Compound  Space group  Case  Method  d(Ga–N) for the 3 closest N atoms [angstrom]  Ga–N distance (4th nearest N atom) [angstrom]
beta-Si<sub>3</sub>N<sub>4</sub>  P6<sub>3</sub>/m  Ga<sub>Si</sub> center, neutral, 1 unpaired electron  DFT-r2SCAN  1.86  1.93